crystal, system, theory, remark, IR intensity per cell with the field normal to the surface [km/mol]
otherwise pristine 2×1-reconstructed silicon (001) surface, "band of the Ge-Cl stretch of Cl bonded to Ge (one mode per cell) at the reacting site before the step H* + Cl* → HCl(g) (at the two atoms of one dimer (Si-H and Ge-Cl)), A_cell = 2.4 nm²", r²SCAN+rVV10, "not checked against measurements; this method's intensities are noisy on Si and Ge, and weak ones by twofold or more", 16